Relaxed structures from a DFT study of these cases:
- Mo(CO)6 adsorbed on a full inhibitor layer of 1,3-dimethylimidazol-2-ylidene (bound by IMe → C5H7N2* + ½ H2; 3.4 per nm²) on bare TiN(100)
- the reaction Mo(CO)6 → Mo(CO)5* + CO* at a full inhibitor layer of 1,3-dimethylimidazol-2-ylidene (bound by IMe → C5H7N2* + ½ H2; 3.4 per nm²) on bare TiN(100)
- the reaction [C5H7N2]* + Mo(CO)6 → [C5H7N2]Mo(CO)5* + CO at a full inhibitor layer of 1,3-dimethylimidazol-2-ylidene (bound by IMe → C5H7N2* + ½ H2; 3.4 per nm²) on bare TiN(100)
- Mo(CO)6 adsorbed on a full inhibitor layer of 1,3-dimethylimidazol-2-ylidene (bound by IMe → C5H7N2* + ½ H2; 3.4 per nm²), less one molecule per cell, on bare TiN(100)
- the reaction Mo(CO)6 → Mo(CO)5* + CO* at a full inhibitor layer of 1,3-dimethylimidazol-2-ylidene (bound by IMe → C5H7N2* + ½ H2; 3.4 per nm²), less one molecule per cell, on bare TiN(100)

They can include metastable forms and reference structures, such as a clean host or a free molecule. Learned potentials proposed many of the starting structures, and made any amorphous part.

A slab (C36H42MoN92O6Ti80), relaxed in r2SCAN+rVV10 with the first 80 atoms held:
257
Lattice="13.3585 0 0 0 13.3585 0 0 0 27.5" pbc="T T F"
N 0 0 6
N 6.679 0 6
Ti 4.676 0.668 6
Ti 11.355 0.668 6
N 2.672 1.336 6
N 9.351 1.336 6
Ti 0.668 2.004 6
Ti 7.347 2.004 6
N 5.343 2.672 6
N 12.023 2.672 6
Ti 3.34 3.34 6
Ti 10.019 3.34 6
N 1.336 4.008 6
N 8.015 4.008 6
Ti 6.011 4.676 6
Ti 12.691 4.676 6
N 4.008 5.343 6
N 10.687 5.343 6
Ti 2.004 6.011 6
Ti 8.683 6.011 6
N 0 6.679 6
N 6.679 6.679 6
Ti 4.676 7.347 6
Ti 11.355 7.347 6
N 2.672 8.015 6
N 9.351 8.015 6
Ti 0.668 8.683 6
Ti 7.347 8.683 6
N 5.343 9.351 6
N 12.023 9.351 6
Ti 3.34 10.019 6
Ti 10.019 10.019 6
N 1.336 10.687 6
N 8.015 10.687 6
Ti 6.011 11.355 6
Ti 12.691 11.355 6
N 4.008 12.023 6
N 10.687 12.023 6
Ti 2.004 12.691 6
Ti 8.683 12.691 6
Ti 0 0 8.112
Ti 6.679 0 8.112
N 4.676 0.668 8.112
N 11.355 0.668 8.112
Ti 2.672 1.336 8.112
Ti 9.351 1.336 8.112
N 0.668 2.004 8.112
N 7.347 2.004 8.112
Ti 5.343 2.672 8.112
Ti 12.023 2.672 8.112
N 3.34 3.34 8.112
N 10.019 3.34 8.112
Ti 1.336 4.008 8.112
Ti 8.015 4.008 8.112
N 6.011 4.676 8.112
N 12.691 4.676 8.112
Ti 4.008 5.343 8.112
Ti 10.687 5.343 8.112
N 2.004 6.011 8.112
N 8.683 6.011 8.112
Ti 0 6.679 8.112
Ti 6.679 6.679 8.112
N 4.676 7.347 8.112
N 11.355 7.347 8.112
Ti 2.672 8.015 8.112
Ti 9.351 8.015 8.112
N 0.668 8.683 8.112
N 7.347 8.683 8.112
Ti 5.343 9.351 8.112
Ti 12.023 9.351 8.112
N 3.34 10.019 8.112
N 10.019 10.019 8.112
Ti 1.336 10.687 8.112
Ti 8.015 10.687 8.112
N 6.011 11.355 8.112
N 12.691 11.355 8.112
Ti 4.008 12.023 8.112
Ti 10.687 12.023 8.112
N 2.004 12.691 8.112
N 8.683 12.691 8.112
Ti 4.7 0.649 10.234
Ti 11.38 0.647 10.242
N 2.67 1.333 10.244
N 9.349 1.336 10.238
Ti 0.637 2.013 10.248
Ti 7.307 1.997 10.231
N 5.333 2.669 10.245
N 12.023 2.666 10.236
Ti 10.053 3.334 10.227
Ti 3.354 3.36 10.238
N 1.34 3.998 10.244
N 8.013 4.003 10.236
Ti 5.987 4.676 10.242
Ti 12.717 4.671 10.24
N 3.999 5.347 10.247
N 10.683 5.345 10.239
Ti 1.99 5.985 10.25
Ti 8.642 6.025 10.228
N 0.011 6.683 10.217
N 6.673 6.682 10.238
Ti 4.696 7.329 10.249
Ti 11.383 7.333 10.238
N 2.677 8.012 10.25
N 9.347 8.025 10.236
Ti 0.675 8.699 10.246
Ti 7.316 8.702 10.236
N 5.339 9.349 10.246
N 12.022 9.359 10.236
Ti 3.362 10.041 10.237
Ti 10.008 10.054 10.225
N 8.011 10.689 10.235
Ti 6.016 11.36 10.249
Ti 12.706 11.38 10.239
N 4.008 12.025 10.239
N 10.69 12.029 10.235
Ti 1.989 12.663 10.247
Ti 8.671 12.681 10.234
N 0.009 0.005 10.257
N 1.343 10.683 10.253
N 6.686 13.354 10.251
Ti 2.674 1.332 12.216
Ti 9.352 1.347 12.219
Ti 8.017 4.016 12.22
Ti 10.67 5.344 12.223
Ti 2.665 8.008 12.232
Ti 9.354 8.016 12.221
Ti 12.021 9.366 12.216
N 4.675 0.663 12.348
N 11.341 0.681 12.344
N 3.32 3.319 12.327
N 6.022 4.667 12.342
N 12.673 4.665 12.294
Ti 13.33 6.692 12.327
N 4.655 7.34 12.339
N 11.314 7.372 12.338
N 7.361 8.692 12.331
N 3.351 9.999 12.327
N 10.029 10.013 12.343
N 12.697 11.341 12.341
N 6.012 11.351 12.336
N 8.705 12.711 12.309
N 0.679 1.993 12.354
N 7.357 2.016 12.368
Ti 5.347 2.674 12.427
Ti 12.016 2.685 12.391
N 10.003 3.352 12.369
Ti 1.317 3.998 12.428
Ti 3.997 5.325 12.401
N 2.003 6.014 12.363
N 8.689 6.013 12.373
Ti 6.68 6.681 12.383
N 0.672 8.691 12.371
Ti 5.35 9.33 12.434
Ti 1.348 10.677 12.417
Ti 8.037 10.695 12.368
Ti 4.006 12.009 12.414
Ti 10.702 12.039 12.406
N 2.007 12.704 12.351
Ti 6.686 13.357 12.436
Ti 13.356 13.357 12.428
C 12.605 6.501 14.348
C 5.103 2.733 14.63
C 12.19 2.917 14.601
C 1.094 4.022 14.612
H 7.251 4.296 14.628
C 4.051 5.031 14.628
C 6.574 6.908 14.6
H 3.378 7.584 14.613
C 5.41 9.144 14.63
H 12.918 9.233 14.585
C 8.028 10.937 14.573
C 3.892 11.967 14.593
C 10.851 12.031 14.587
C 6.971 13.232 14.632
H 10.163 1.145 14.704
H 1.962 1.2 14.698
H 8.587 8.232 14.666
C 1.71 10.696 14.665
C 13.077 13.225 14.689
H 7.649 0.694 14.904
H 4.456 1.882 14.88
H 1.18 5.062 14.937
H 10.847 10.976 14.874
H 3.84 13.015 14.902
H 10.178 9.013 14.952
H 4.406 9.246 15.048
H 5.97 10.008 14.987
H 4.826 11.577 14.997
H 9.952 12.46 15.035
H 6.028 0.079 15.147
H 6.052 2.537 15.143
H 9.291 2.665 15.061
H 1.946 3.501 15.058
H 8.804 5.06 15.129
N 13.238 3.498 15.234
O 11.897 6.299 15.231
N 6.03 7.969 15.248
N 7.532 12.014 15.233
N 4.503 3.915 15.258
H 1.832 6.965 15.277
C 9.173 8.855 15.349
N 2.809 11.243 15.253
N 11.988 12.647 15.26
C 10.043 1.96 15.42
C 7.762 4.872 15.404
C 2.903 7.083 15.456
N 11.322 2.61 15.606
N 3.551 5.801 15.634
N 7.048 6.115 15.601
C 13.117 9.456 15.632
N 8.494 10.118 15.557
C 1.728 0.955 15.732
N 1.028 10.142 15.709
N 0.463 0.263 15.763
H 12.323 10.073 16.053
H 2.511 0.327 16.152
H 13.167 8.519 16.185
H 1.66 1.879 16.303
H 7.741 4.299 16.329
H 3.054 7.695 16.345
H 9.251 8.33 16.305
H 9.716 1.534 16.367
C 13.02 3.559 16.597
C 4.269 3.991 16.619
C 6.171 7.837 16.616
C 2.804 11.022 16.617
C 7.686 11.861 16.598
C 12.059 12.68 16.639
C 11.814 2.995 16.834
C 6.816 6.667 16.841
C 8.295 10.668 16.805
C 3.663 5.179 16.857
C 1.678 10.331 16.909
C 13.22 13.293 16.958
H 3.606 11.372 17.245
H 4.566 3.201 17.287
H 0.376 4.013 17.262
H 5.815 8.589 17.299
H 11.288 12.253 17.256
H 7.348 12.61 17.293
H 11.265 2.842 17.746
H 8.59 10.161 17.708
H 3.316 5.637 17.767
H 7.12 6.183 17.753
O 0.418 6.563 17.839
H 1.275 9.97 17.84
H 0.307 0.169 17.909
O 9.428 4.578 18.248
C 12.693 6.822 18.161
C 9.986 5.58 18.417
Mo 10.842 7.384 18.786
C 11.547 9.285 18.912
O 11.955 10.366 18.977
C 8.986 8.047 19.284
O 7.934 8.422 19.581
C 11.262 6.965 20.632
O 11.519 6.706 21.728

A slab (C36H42MoN92O6Ti80), relaxed in r2SCAN+rVV10 with the first 80 atoms held:
257
Lattice="13.3585 0 0 0 13.3585 0 0 0 27.5" pbc="T T F"
N 0 0 6
N 6.679 0 6
Ti 4.676 0.668 6
Ti 11.355 0.668 6
N 2.672 1.336 6
N 9.351 1.336 6
Ti 0.668 2.004 6
Ti 7.347 2.004 6
N 5.343 2.672 6
N 12.023 2.672 6
Ti 3.34 3.34 6
Ti 10.019 3.34 6
N 1.336 4.008 6
N 8.015 4.008 6
Ti 6.011 4.676 6
Ti 12.691 4.676 6
N 4.008 5.343 6
N 10.687 5.343 6
Ti 2.004 6.011 6
Ti 8.683 6.011 6
N 0 6.679 6
N 6.679 6.679 6
Ti 4.676 7.347 6
Ti 11.355 7.347 6
N 2.672 8.015 6
N 9.351 8.015 6
Ti 0.668 8.683 6
Ti 7.347 8.683 6
N 5.343 9.351 6
N 12.023 9.351 6
Ti 3.34 10.019 6
Ti 10.019 10.019 6
N 1.336 10.687 6
N 8.015 10.687 6
Ti 6.011 11.355 6
Ti 12.691 11.355 6
N 4.008 12.023 6
N 10.687 12.023 6
Ti 2.004 12.691 6
Ti 8.683 12.691 6
Ti 0 0 8.112
Ti 6.679 0 8.112
N 4.676 0.668 8.112
N 11.355 0.668 8.112
Ti 2.672 1.336 8.112
Ti 9.351 1.336 8.112
N 0.668 2.004 8.112
N 7.347 2.004 8.112
Ti 5.343 2.672 8.112
Ti 12.023 2.672 8.112
N 3.34 3.34 8.112
N 10.019 3.34 8.112
Ti 1.336 4.008 8.112
Ti 8.015 4.008 8.112
N 6.011 4.676 8.112
N 12.691 4.676 8.112
Ti 4.008 5.343 8.112
Ti 10.687 5.343 8.112
N 2.004 6.011 8.112
N 8.683 6.011 8.112
Ti 0 6.679 8.112
Ti 6.679 6.679 8.112
N 4.676 7.347 8.112
N 11.355 7.347 8.112
Ti 2.672 8.015 8.112
Ti 9.351 8.015 8.112
N 0.668 8.683 8.112
N 7.347 8.683 8.112
Ti 5.343 9.351 8.112
Ti 12.023 9.351 8.112
N 3.34 10.019 8.112
N 10.019 10.019 8.112
Ti 1.336 10.687 8.112
Ti 8.015 10.687 8.112
N 6.011 11.355 8.112
N 12.691 11.355 8.112
Ti 4.008 12.023 8.112
Ti 10.687 12.023 8.112
N 2.004 12.691 8.112
N 8.683 12.691 8.112
Ti 4.699 0.649 10.236
Ti 11.377 0.652 10.243
N 2.67 1.33 10.245
N 9.35 1.342 10.242
Ti 0.642 2.016 10.25
Ti 7.309 1.995 10.232
N 5.335 2.668 10.247
N 12.019 2.665 10.244
Ti 3.357 3.353 10.237
Ti 10.057 3.366 10.247
N 1.336 3.997 10.238
N 8.012 4.004 10.245
Ti 5.982 4.68 10.246
Ti 12.682 4.654 10.238
N 4.006 5.345 10.243
N 10.681 5.344 10.213
Ti 2.018 5.968 10.228
Ti 8.668 6.014 10.249
N 0.007 6.681 10.238
N 6.679 6.68 10.24
Ti 4.695 7.334 10.24
Ti 11.34 7.31 10.242
N 2.678 8.013 10.24
N 9.345 8.024 10.245
Ti 0.682 8.723 10.224
Ti 7.324 8.697 10.239
N 5.344 9.349 10.244
N 12.021 9.354 10.232
Ti 3.367 10.043 10.234
Ti 10.015 10.054 10.228
N 1.344 10.688 10.242
N 8.012 10.686 10.236
Ti 6.016 11.362 10.25
Ti 12.702 11.386 10.237
N 4.007 12.026 10.243
N 10.69 12.031 10.234
Ti 1.988 12.66 10.25
Ti 8.669 12.674 10.231
N 6.685 13.354 10.25
N 0.008 0.009 10.257
Ti 2.671 1.331 12.221
Ti 9.35 1.345 12.219
Ti 8.011 4.014 12.231
Ti 0.011 6.687 12.213
Ti 2.667 8.011 12.218
Ti 9.35 8.026 12.234
Ti 12.032 9.346 12.213
N 11.34 0.682 12.345
N 3.316 3.318 12.324
N 6.019 4.666 12.348
N 12.704 4.69 12.292
Ti 10.683 5.371 12.335
N 4.654 7.341 12.331
N 7.362 8.692 12.337
N 3.352 9.997 12.321
N 10.034 10.011 12.346
N 12.697 11.34 12.339
N 6.01 11.351 12.339
N 8.703 12.71 12.309
Ti 13.35 0.004 12.426
N 4.672 0.659 12.352
N 0.677 1.999 12.364
N 7.354 2.014 12.373
Ti 5.344 2.671 12.428
Ti 12.017 2.68 12.392
N 9.997 3.332 12.364
Ti 1.307 4.004 12.432
Ti 3.996 5.324 12.392
N 1.993 6.022 12.354
N 8.664 6.021 12.369
Ti 6.68 6.681 12.387
N 11.369 7.388 12.357
N 0.671 8.67 12.368
Ti 5.352 9.329 12.431
Ti 1.344 10.683 12.392
Ti 8.035 10.697 12.37
Ti 4.006 12.004 12.423
Ti 10.706 12.028 12.407
N 2.004 12.704 12.351
Ti 6.685 13.354 12.438
C 10.963 5.685 14.429
C 5.049 2.716 14.629
C 12.166 2.93 14.605
C 1.012 4.144 14.617
C 4.031 5.03 14.62
C 6.546 6.905 14.606
H 3.392 7.587 14.594
C 5.409 9.152 14.627
C 1.667 10.68 14.611
C 8.02 10.937 14.574
C 3.851 11.936 14.611
C 10.834 12.041 14.595
C 6.952 13.227 14.635
H 10.157 1.166 14.661
H 1.793 1.453 14.684
H 7.078 4.257 14.663
H 8.557 8.218 14.69
H 12.478 9.957 14.663
C 13.056 13.245 14.68
H 4.374 1.878 14.847
H 7.615 0.697 14.92
H 0.974 5.215 14.853
H 10.152 9.006 14.933
H 3.783 12.984 14.916
H 4.404 9.259 15.042
H 5.971 10.016 14.981
H 10.762 11.011 14.951
H 4.777 11.553 15.04
H 9.947 12.538 14.998
H 5.998 0.057 15.137
H 9.257 2.649 15.1
H 8.677 4.96 15.082
H 5.975 2.491 15.171
N 13.185 3.557 15.24
H 1.881 3.751 15.153
H 13.176 8.382 15.16
N 2.753 11.2 15.239
N 7.52 12.012 15.235
N 4.459 3.906 15.253
H 1.84 7.003 15.285
N 6.019 7.976 15.25
N 11.989 12.635 15.261
C 10.03 1.944 15.415
C 7.643 4.822 15.407
C 2.916 7.101 15.444
C 9.155 8.851 15.352
C 13.036 9.429 15.438
O 11.241 6.032 15.486
N 11.298 2.611 15.607
N 3.537 5.808 15.624
N 6.996 6.101 15.608
N 0.944 10.107 15.614
N 8.48 10.116 15.56
N 0.439 0.307 15.746
C 1.671 1.057 15.691
H 2.516 0.428 15.964
H 9.727 1.465 16.346
H 7.64 4.271 16.345
H 3.087 7.715 16.328
H 9.254 8.338 16.314
H 1.615 1.901 16.379
H 12.465 9.474 16.367
C 12.953 3.63 16.599
C 4.219 3.986 16.612
C 6.151 7.843 16.618
C 2.706 10.942 16.596
C 7.667 11.857 16.6
C 12.077 12.663 16.638
C 11.763 3.029 16.833
C 3.633 5.184 16.847
C 6.77 6.659 16.847
C 1.564 10.252 16.836
C 8.275 10.663 16.807
C 13.221 13.313 16.946
H 4.499 3.192 17.282
H 0.285 4.121 17.264
H 5.809 8.603 17.3
H 3.483 11.276 17.261
H 11.325 12.216 17.264
H 7.326 12.604 17.295
O 0.23 6.857 17.573
H 11.209 2.876 17.743
H 1.131 9.874 17.747
H 8.574 10.156 17.709
H 3.294 5.65 17.756
H 7.06 6.17 17.761
H 0.31 0.2 17.893
C 12.56 7.131 18.033
O 9.461 4.819 18.147
C 9.966 5.835 18.382
Mo 10.765 7.643 18.834
C 11.437 9.546 19.093
O 11.827 10.625 19.244
C 8.896 8.204 19.408
O 7.821 8.502 19.711
C 11.279 7.097 20.624
O 11.588 6.772 21.688

A slab (C30H42N92Ti80), relaxed in r2SCAN+rVV10 with the first 80 atoms held:
244
Lattice="13.3585 0 0 0 13.3585 0 0 0 25" pbc="T T F"
N 0 0 6
N 6.679 0 6
Ti 4.676 0.668 6
Ti 11.355 0.668 6
N 2.672 1.336 6
N 9.351 1.336 6
Ti 0.668 2.004 6
Ti 7.347 2.004 6
N 5.343 2.672 6
N 12.023 2.672 6
Ti 3.34 3.34 6
Ti 10.019 3.34 6
N 1.336 4.008 6
N 8.015 4.008 6
Ti 6.011 4.676 6
Ti 12.691 4.676 6
N 4.008 5.343 6
N 10.687 5.343 6
Ti 2.004 6.011 6
Ti 8.683 6.011 6
N 0 6.679 6
N 6.679 6.679 6
Ti 4.676 7.347 6
Ti 11.355 7.347 6
N 2.672 8.015 6
N 9.351 8.015 6
Ti 0.668 8.683 6
Ti 7.347 8.683 6
N 5.343 9.351 6
N 12.023 9.351 6
Ti 3.34 10.019 6
Ti 10.019 10.019 6
N 1.336 10.687 6
N 8.015 10.687 6
Ti 6.011 11.355 6
Ti 12.691 11.355 6
N 4.008 12.023 6
N 10.687 12.023 6
Ti 2.004 12.691 6
Ti 8.683 12.691 6
Ti 0 0 8.112
Ti 6.679 0 8.112
N 4.676 0.668 8.112
N 11.355 0.668 8.112
Ti 2.672 1.336 8.112
Ti 9.351 1.336 8.112
N 0.668 2.004 8.112
N 7.347 2.004 8.112
Ti 5.343 2.672 8.112
Ti 12.023 2.672 8.112
N 3.34 3.34 8.112
N 10.019 3.34 8.112
Ti 1.336 4.008 8.112
Ti 8.015 4.008 8.112
N 6.011 4.676 8.112
N 12.691 4.676 8.112
Ti 4.008 5.343 8.112
Ti 10.687 5.343 8.112
N 2.004 6.011 8.112
N 8.683 6.011 8.112
Ti 0 6.679 8.112
Ti 6.679 6.679 8.112
N 4.676 7.347 8.112
N 11.355 7.347 8.112
Ti 2.672 8.015 8.112
Ti 9.351 8.015 8.112
N 0.668 8.683 8.112
N 7.347 8.683 8.112
Ti 5.343 9.351 8.112
Ti 12.023 9.351 8.112
N 3.34 10.019 8.112
N 10.019 10.019 8.112
Ti 1.336 10.687 8.112
Ti 8.015 10.687 8.112
N 6.011 11.355 8.112
N 12.691 11.355 8.112
Ti 4.008 12.023 8.112
Ti 10.687 12.023 8.112
N 2.004 12.691 8.112
N 8.683 12.691 8.112
Ti 4.698 0.648 10.238
Ti 11.379 0.652 10.246
N 2.67 1.33 10.245
N 9.348 1.334 10.236
Ti 7.307 1.995 10.231
N 5.333 2.668 10.246
N 12.021 2.663 10.235
Ti 10.048 3.332 10.224
Ti 3.352 3.354 10.242
N 1.341 3.997 10.244
N 8.01 4.003 10.235
Ti 12.709 4.645 10.211
Ti 5.98 4.678 10.249
N 4.006 5.345 10.244
N 10.682 5.345 10.234
Ti 2.02 5.973 10.231
Ti 8.641 6.024 10.228
N 0.009 6.682 10.23
N 6.673 6.682 10.239
Ti 4.701 7.333 10.248
Ti 11.353 7.346 10.213
N 2.681 8.013 10.24
N 9.345 8.025 10.235
Ti 0.683 8.722 10.224
Ti 7.327 8.7 10.244
N 5.344 9.349 10.245
N 12.023 9.36 10.23
Ti 3.367 10.043 10.236
Ti 10.013 10.052 10.231
N 1.344 10.688 10.243
N 8.013 10.688 10.236
Ti 12.699 11.377 10.245
N 4.008 12.026 10.242
N 10.69 12.03 10.237
Ti 8.673 12.678 10.237
N 0.007 0.005 10.257
Ti 0.641 2.014 10.256
Ti 6.016 11.361 10.252
Ti 1.987 12.66 10.251
N 6.685 13.354 10.25
Ti 2.671 1.331 12.22
Ti 9.349 1.344 12.213
Ti 8.017 4.016 12.214
Ti 10.682 5.355 12.214
Ti 0 6.684 12.202
Ti 2.666 8.01 12.215
Ti 9.36 8.015 12.218
Ti 12.029 9.342 12.21
N 3.315 3.319 12.334
N 12.675 4.706 12.3
N 4.654 7.342 12.341
N 7.368 8.689 12.344
N 3.351 9.998 12.327
N 6.011 11.351 12.343
N 8.703 12.711 12.314
Ti 13.346 0.004 12.414
N 4.671 0.661 12.352
N 11.337 0.682 12.35
N 0.676 2.001 12.37
N 7.358 2.016 12.373
Ti 5.347 2.672 12.419
Ti 12.013 2.686 12.369
N 10.002 3.355 12.366
Ti 1.305 4.005 12.418
N 6.024 4.665 12.353
Ti 3.998 5.322 12.386
N 1.99 6.024 12.357
N 8.695 6.011 12.384
Ti 6.682 6.684 12.375
N 11.359 7.348 12.396
N 0.668 8.668 12.375
Ti 5.352 9.33 12.42
N 10.037 10.004 12.355
Ti 1.346 10.685 12.383
Ti 8.037 10.698 12.362
N 12.694 11.336 12.35
Ti 4.007 12.006 12.412
Ti 10.708 12.028 12.403
N 2.005 12.705 12.353
Ti 6.684 13.355 12.428
H 10.19 1.165 14.624
C 5.075 2.713 14.634
C 12.131 2.971 14.589
C 0.977 4.191 14.621
C 4.042 5.021 14.625
C 6.552 6.913 14.608
H 3.42 7.573 14.592
C 5.397 9.157 14.632
C 1.675 10.708 14.617
C 8.009 10.946 14.58
C 3.861 11.963 14.611
C 10.823 12.047 14.611
C 6.947 13.238 14.641
H 1.737 1.523 14.661
H 7.163 4.272 14.665
H 8.547 8.247 14.657
H 12.492 9.988 14.675
C 13.041 13.264 14.683
H 0.948 5.27 14.814
H 7.624 0.699 14.918
H 4.413 1.866 14.859
H 10.134 9.019 14.944
H 3.791 13.012 14.912
H 9.199 2.599 15.023
H 4.392 9.262 15.047
H 5.961 10.016 14.995
H 10.767 11.018 14.973
H 4.785 11.579 15.045
H 9.933 12.538 15.014
H 5.999 0.079 15.15
H 8.732 5.036 15.082
H 6.008 2.505 15.173
N 13.118 3.643 15.231
H 1.821 3.801 15.196
H 13.19 8.416 15.155
N 2.761 11.231 15.244
N 7.503 12.017 15.244
N 4.471 3.897 15.259
H 1.868 7.005 15.276
N 6.005 7.975 15.255
C 9.133 8.857 15.349
N 11.973 12.663 15.274
C 10.003 1.943 15.365
C 7.704 4.86 15.411
C 2.943 7.097 15.447
C 13.051 9.46 15.449
N 11.233 2.676 15.573
N 3.554 5.801 15.633
N 7.007 6.112 15.614
N 0.956 10.138 15.628
N 8.455 10.118 15.568
N 0.413 0.365 15.743
C 1.643 1.117 15.668
H 2.496 0.487 15.912
H 9.709 1.457 16.296
H 7.71 4.301 16.347
H 3.122 7.718 16.325
H 9.201 8.323 16.296
H 1.598 1.956 16.363
H 12.481 9.511 16.377
C 12.833 3.772 16.576
C 4.236 3.977 16.618
C 6.122 7.834 16.622
C 2.719 10.979 16.6
C 7.63 11.852 16.609
C 12.049 12.74 16.651
C 11.642 3.162 16.795
C 1.58 10.287 16.847
C 8.234 10.655 16.816
C 13.186 0.051 16.949
C 3.654 5.178 16.856
C 6.755 6.658 16.854
H 0.15 4.274 17.248
H 4.512 3.178 17.284
H 5.744 8.584 17.297
H 3.501 11.32 17.258
H 11.277 12.324 17.277
H 7.276 12.597 17.301
H 11.07 3.011 17.695
H 8.505 10.139 17.722
H 3.332 5.648 17.77
H 7.022 6.157 17.769
H 1.154 9.913 17.763
H 0.265 0.34 17.889
